- WCl5 adsorbed on fluorinated β-Ga2O3(010), with 2.9 terminal F and 8.7 bridging F per nm², coverage 0.73 per nm², intact: r2SCAN+rVV10 (remark: the surface is metastable, as it has a lower form; at best metastable, as a reacted form is lower in r2SCAN+rVV10; a bond of the surface opens) shortest bond length between an Cl atom of the adsorbate and an Ga atom of the surface 2.25 Å, shortest bond length between an W atom of the adsorbate and an O atom of the surface 1.78 Å, largest Δd(W-Cl) on adsorption 0.382 Å